When an indium atom occupying a tin lattice site (In(Sn)) in rutile stannic oxide (charge 0, spin 1/2, about Cs symmetry, nucleus: Sn with 6 O at 2.06 to 2.08 Å, 3.69 Å from the atom with the most spin) is calculated with PBEsol on HSE06 geometries (remark: the isotropic part lacks core polarization), the isotropic ¹¹⁹Sn hyperfine coupling constant A_iso is 24.8 MHz and the A_dip(¹¹⁹Sn) (A∥ = A_iso + 2A_dip) is -0.25 MHz.